Calculations on YLuSi2O7 (C2) with r2SCAN yield a volume of 12.8 Å³/atom. Calculations on KFeO6I (P312, #149) (at 5 GPa) with r2SCAN yield a volume of 13.3 Å³/atom.